Computed values

- GeMoO4 (P21212), (010) surface: r²SCAN+U surface energy γ 1.33 J/m²
- LiMgZn12AlGeF32 (P1), (131) facet: r²SCAN+rVV10 surface energy γ 0.70 J/m²
- LiZr2O3 (P6_3/mcm), (11-20) facet: DFT (r2SCAN) surface energy γ 1.62 J/m²
- Pb2(BF4)F3 (R-3m), (01-15) surface: r²SCAN+rVV10 (remark: perhaps lowered by a distortion) surface energy γ 0.16 J/m²